First-principles data

compound; case; method; remark; ΔE per molecule added, θ = 2 → 2.7 nm⁻² [eV]; ΔE per molecule added, θ = 2.7 → 3.4 nm⁻² [eV]
clean copper (111) surface; inhibitor layer of (dimethylamino)trimethylsilane (bound by SiMe3(NMe2) → SiC5H14N* + ½ H2), 1.48 nm² cell; rev-vdW-DF2//r2SCAN+rVV10; "r2SCAN+rVV10 missed its lab check on layers' densities and losses; the full layer is unfavourable at 200 °C and 100 Pa; the full layer's count is a toss-up; this layer may not form"; 0.39; 1.80